Computed values

zinc-blende InP [F-43m], C on P's site next to a vacancy of P, charge 0, atom: P with 4 In at 2.53 to 2.59 Å, 4.2 Å from the defect
functional: PBEsol ΔSCF on r²SCAN geometries
remark: such values missed their lab check, which had only other elements; one k-point can split like atoms by about 0.3 eV
P 2p core-level shift (CLS) referenced to the ideal bulk crystal: 0.12 eV